Q: What does r²SCAN+rVV10 give for BaCuBiAs (space group No. 129)?
A: The electronic density of states N(E_F) with SO coupling is 0.48 per eV per atom.

Q: What does r²SCAN give for Nb₃Mo₂Ir (space group No. 65)?
A: The electronic density of states N(E_F) with SO coupling is 0.42 per eV per atom.

Q: What does r²SCAN give for Mg₁₇IrZn₁₁ (space group No. 8)?
A: The electronic density of states N(E_F) with SO coupling is 0.28 per eV per atom and the cohesive energy including spin-orbit coupling is 1.90 eV/atom.

Q: What does r²SCAN give for Hf₃NbCo₈ (space group No. 160)?
A: The electronic density of states N(E_F) with SO coupling is 0.66 per eV per atom and the cohesive energy including spin-orbit coupling is 5.33 eV/atom.

Task: estimate the r²SCAN+rVV10 result for RaInP (space group Pnma).
Answer: electronic density of states N(E_F) with SO coupling 0.03 per eV per atom

Q: What does r²SCAN give for PbV₄Se₈ (space group No. 12)?
A: The electronic density of states N(E_F) with SO coupling is 0.38 per eV per atom.

Task: estimate the r²SCAN result for LiAcCu₂As₂ (space group No. 164).
Answer: electronic density of states N(E_F) with SO coupling 0.04 per eV per atom

Task: estimate the r²SCAN result for Ba₄Ir₂Ga₃ (space group No. 12).
Answer: electronic density of states N(E_F) with SO coupling 0.53 per eV per atom

Q: What does r²SCAN give for PdAu₂Zn₆ (space group No. 71)?
A: The electronic density of states N(E_F) with SO coupling is 0.30 per eV per atom.

Q: What does r²SCAN+rVV10 give for Rb₂PuZrTe₄ (space group No. 10)?
A: The electronic density of states N(E_F) with SO coupling is 0.52 per eV per atom.

Task: estimate the r²SCAN+rVV10 result for AgPbBr₄ (space group No. 14).
Answer: electronic density of states N(E_F) with SO coupling 0.72 per eV per atom

Q: What does r²SCAN give for NdOs₂ Laves phase?
A: The electronic density of states N(E_F) with SO coupling is 0.97 per eV per atom.

Q: What does r²SCAN give for CuMg3Sn2S8 (space group Imm2)?
A: The electronic density of states N(E_F) with SO coupling is 0.36 per eV per atom.

Task: estimate the r²SCAN+rVV10 result for ordered HgSe₀.₈S₀.₂ (space group No. 160).
Answer: electronic density of states N(E_F) with SO coupling 0.00 per eV per atom

Q: What does r²SCAN+rVV10 give for Y5Te6 (space group C2/m)?
A: The electronic density of states N(E_F) with SO coupling is 0.44 per eV per atom.

Q: What does r²SCAN give for Ti₈In₂Sb (space group No. 12)?
A: The electronic density of states N(E_F) with SO coupling is 0.50 per eV per atom.